ZnTi$_3$ (P6$_3$/mmc, #194)
functional: r2SCAN meta-GGA
cell volume per atom: 16.1 A^3/atom

PdAg3N (Pm-3m)
functional: HSE12s+SOC
theoretical band gap: 0.00 eV